Computed values

An In atom (bonded to 5 O; to 6 O without the defect; 2.39 Å from the defect) at an O vacancy (charge +2; the missing O was bonded to 4 In; nearest metals In at 2.1 Å, In at 2.4 Å, In at 2.4 Å, In at 2.7 Å and In at 3.6 Å) in non-crystalline In–Ga–Zn oxide with [In]:[Ga]:[Zn] = 10:1:1 was studied in r2SCAN (remark: such values missed their lab check, which had only other elements; a learned potential made the glass), where its C_Q(¹¹⁵In) equals -190 MHz and its ηQ equals 0.81.

Within r²SCAN with HSE06 band edges, Ni(i) in normal spinel magnesium aluminate (remark: a lower state may be missing; less sure for a partly filled d or f shell; a charge may not be stable; the host's gap may be too narrow) is found to have a (0/2-) charge transition level above the VBM of 7.05 eV and a (0/2-) charge transition level below the CBM of 0.13 eV.

Within r²SCAN+rVV10, the band of the Si-Cl stretch of Cl bonded to Si (mixed with the Mo-Si stretch of Si bonded to three Cl and Mo; one mode per cell) at the reacting site after the step SiCl4 → SiCl3* + Cl* on bare Mo(110) (1.1 nm² cell) (remark: the product may have lower forms) is found to have an avg. bond length (stretching bonds) of 2.063 Å, a Cartesian harmonic force constant k coupling the two atoms along their bond of 13.7 eV/Å² and a weight of the assigned motion in the band of 77 %.

zinc blende ZnO with Si on 2.08% of the cation sites and compensating vacancies on 2.08% of the cation sites (stress-free, one quasi-random Zn46SiO48 cell) was studied in LDA (remark: not checked against measurements), where its a equals 4.484 Å.

Within harmonic transition-state theory on r²SCAN+rVV10//rev-vdW-DF2, the reaction Al(EtCp)(CH3)2* → Al(CH3)2* + (EtCp)* on Al/Ru-terminated RuAl(110) (remark: the same calculation in rev-vdW-DF2 missed its lab check on barriers; an adsorbate's ring lies on the surface, and has nearly left its metal; the slab's lower magnetic state isn't used; further bonds break past the saddle) is found to have a log₁₀ of the forward rate constant kf (s⁻¹) at 200 °C of 11.7, a log₁₀ of the forward rate constant kf (s⁻¹) at 300 °C of 12.1 and a log₁₀ of the forward rate constant kf (s⁻¹) at 400 °C of 12.4.

Within HSE06, the Sc(Zr)–Cl(O) pair in monoclinic zirconia (charge +1, spin 1/2, on the O site with 3 Zr at a mean 2.09 Å, about C1 symmetry, nucleus: Zr with 6 O at 2.03 to 2.28 Å and 1 Cl at 2.54 Å, 4.92 Å from the atom with the most spin) (remark: this charge is never the stable one; the isotropic part is numerically unsure by about 3 MHz; the isotropic part lacks core polarization) is found to have an isotropic component of the ⁹¹Zr hyperfine tensor of -10.3 MHz.

Within r2SCAN, the Ge(Si)–F(C) pair in 4H-silicon carbide (space group P63mc, #186) (in its lowest form at each charge) (remark: not checked against measurements) is found to have a relaxation volume of the defect with charge +1, electron chemical potential at the VBM of 7.0 Å^3, a defect relaxation volume in charge state +1 at EF = E_CBM of 7.4 Å^3, a slope of defect formation energy vs. (001) biaxial tensile strain, charge state +1, Fermi level at VBM of -160 meV/%, a minimum ∂E_form/∂ε over orientations, uniaxial tension along [100] with lateral relaxation, charge state +1, Fermi level at Ev of -125 meV/% and a formation energy change per unit tensile strain under [100] uniaxial stress, highest value over orientations, q = +1, EF at the valence band maximum of 55 meV/%.

Within PBE0-D3(BJ)//ωB97X-D3(BJ), the gas-phase ion-pair formation e⁻ + HfMe(NMe2)2 → HfMe(NMe2)⁻ + NMe2⁺ (rearranged) + e⁻ (remark: not checked against measurements) is found to have an Eth (thermochemical, 0 K) of 9.52 eV.

Within PBE0-D3(BJ)//ωB97X-D3(BJ), the gas-phase ion-pair formation e⁻ + La(OH)(OiPr)2 → La(OiPr)2⁺ + OH⁻ + e⁻ (remark: not checked against measurements) is found to have an Eth (thermochemical, 0 K) of 8.07 eV.

The F(i)–Si(Ga) pair in IGZO (space group P2/m, #10) (with its cations ordered, net spin 2 μB at charge +2 and 1 μB at charge +1) was studied in DD-r²SCAN (remark: the same atoms are lower as another defect; the pair isn't bound at some charges; such values missed their lab check), where its emission FWHM at 0 K for electron capture in charge state +2 equals 0.53 eV.

An O atom (bonded to 3 Ga; 3.86 Å from the defect) at an O vacancy (charge 0; the missing O was bonded to 3 Ga; nearest metals Ga at 1.4 Å, Ga at 1.6 Å, Ga at 2.0 Å, Ga at 2.8 Å and Zn at 3.1 Å) in amorphous Ga-Zn oxide (Ga:Zn = 5:1) was studied in r2SCAN (remark: such values missed their lab check; a learned potential made the glass), where its NQCC C_Q for ¹⁷O equals 5.46 MHz and its ηQ equals 0.49.

Within r2SCAN, an In atom (bonded to 6 O at 2.07 to 2.49 Å) in amorphous In-Ga-Zn oxide (In:Ga:Zn = 2:1:3) (defect-free, quenched sample 6) (remark: such values missed their lab check, which had only other elements; a learned potential made the glass) is found to have a C_Q(¹¹⁵In) of -214 MHz and a ηQ of 0.17.